Computed values

| Formula | Space group | System | Functional | Remark | Result | experiment |
|---|---|---|---|---|---|---|
| orthorhombic K2 Li1 Se4 V1 | Fddd | - | r2SCAN+rVV10 | - | volume 27.9 Å³/atom | - |
| CsNaGeSi5As6 | P21/m | - | DD-r2SCANH with spin-orbit coupling | - | excess of the least direct gap over the band gap by DD-r2SCANH 0.02 eV | - |
| monoclinic Ir1 La2 O12 Ta3 | P2₁ | - | r2SCANh | - | calculated least direct gap 3.04 eV; density 8.60 g/cm³; energy above competing phases 29 meV/atom | - |
| hexagonal Al2 C2 Sr1 | P6₃/mmc | - | r²SCAN | - | shear modulus 99 GPa; Young's modulus 234 GPa | - |
| cubic O7 Pd2 Y2 | Fd-3m | (211) facet | r2SCAN+rVV10 | may be polar | surface energy 2.33 J/m2 | - |
| monoclinic Be2 Cu1 Pt1 | P2₁ | (100) facet | r²SCAN | - | work function 4.87 eV | - |
| Y5NbWO12 | C2 | - | r²SCAN | - | shear modulus 76 GPa; Young's modulus 197 GPa | - |
| cubic Tm | Fm-3m | - | r²SCAN | 4f levels left out | calculated band gap 0.00 eV | Tm (P63/mmc): band gap 0 eV (a metal, no gap) |
| rhombohedral Ca1 Hf2 Li2 N4 | R-3m | - | r²SCAN | - | magnetic moment 0.00 μB/atom | - |
| orthorhombic Cs1 Ga1 Hf1 Si9 Te2 Ti4 Zr1 | Pmmm | - | r2SCAN+rVV10, for its lowest face | - | surface energy 0.26 J/m²; work function 2.09 eV | - |
| tetragonal Ge1 Zr2 | I4/mcm | (101) facet | r²SCAN | - | work function 3.36 eV | - |
| Cu2HgSiTe3S | Cm | - | a search for surface states (r2SCAN+rVV10) | a learned potential puts a cut that couldn't be used 0.06 J/m² lower; a narrow gap among heavy atoms, without spin-orbit coupling | calculated reach of empty surface states into the gap 0.00 eV; calculated reach of filled surface states into the gap 0.00 eV; calculated part of the gap that surface states fill 0.00 eV | - |
| rhombohedral Au14 In3 Li1 Zn10 | R3 | - | r²SCAN | - | density 13.26 g/cm³; cohesive energy 2.79 eV/atom; states at Fermi level 0.214 per eV per atom | - |
| Li8Cd4InSn2SbTe16 | Pm | - | r2SCAN+rVV10 | - | calculated band gap 0.38 eV | - |
| tetragonal Hf1 Mn1 Pb1 | P4/nmm | - | r²SCAN | - | density 10.59 g/cm³; cohesive energy 4.15 eV/atom; states at Fermi level 0.32 per eV per atom | - |
| monoclinic Fe3 Ga1 Mn1 | P2₁/m | (11-1) facet | r²SCAN | - | surface energy 2.01 J/m2 | - |